According to r²SCAN+rVV10, C12H13N5O2S [P-1] has a ΔE_f of -0.17 eV atom⁻¹.
At the HSE level, Na1 Pd1 S3 U1 [No. 63] shows a calculated minimum direct band gap of 1.34 eV.
According to r²SCAN, Ag2 Ca3 Mg1 [No. 123] has a resistivity–mean free path product along the worst axis of 12.1 ×10⁻¹⁶ Ω m².
According to r²SCAN with spin–orbit coupling, Br6 K1 Nb1 [No. 216] has a depth of the split-off band below the valence-band maximum of 0.27 eV, a spin-splitting energy ΔE (VB) of 0.00 meV and a spin splitting Δ_CB of 0.00 meV.
According to r²SCAN+rVV10, C10H8F6N8O [No. 9] has an E(VB) − E(VB−1) of 0.00 eV.
According to r²SCAN, Ga1 In3 Pt12 [No. 123] has a Bader partial charge averaged over Pt sites of -0.37 e, a Bader partial charge averaged over In sites of 1.15 e and a Bader partial charge averaged over Ga sites of 1.00 e.
According to r²SCAN+rVV10 shifted to the HSE06 gap, KAg2SbS4 [I-42m] has a n_o(589 nm) of 2.81 and an index of refraction along c at a wavelength of 589 nm of 2.51.
According to r²SCAN, Ge1 P1 Y2 [No. 63] has an ε_2 at 0.5 eV excluding the intraband (Drude) term of 18, an ε_2 at 0.75 eV excluding the intraband (Drude) term of 14, an ε_2 at 1 eV excluding the intraband (Drude) term of 12, an ε_2 at 1.25 eV excluding the intraband (Drude) term of 12, an ε_2 at 1.5 eV excluding the intraband (Drude) term of 14 and an ε_2 at 2 eV excluding the intraband (Drude) term of 9.6.